DFT results

The reaction O-H* + Ru(EtCp)2 → O-Ru(EtCp)* + EtCpH (Ru(EtCp)2 = bis(ethylcyclopentadienyl)ruthenium) on a-InGaZnO4 (6.9 OH/nm²) (simulation cell cross-section 1.16 nm²) was studied in r2SCAN+rVV10 (remark: one patch of a glass that a learned potential made; the slab has a lower form), where its length of the Ru-O bond created by the reaction, measured in the product equals 2.21 Å.